Computed values

Task: estimate the DFT-LDA result for perovskite BaTiO3 with 1 K for Ba and 1 Nb for Ti in 8 formula units (one quasi-random cell, stress-free) (remark: not checked against measurements).
Answer: energy relative to 0.875 perovskite BaTiO3 + 0.125 perovskite KNbO3 22.0 meV per formula unit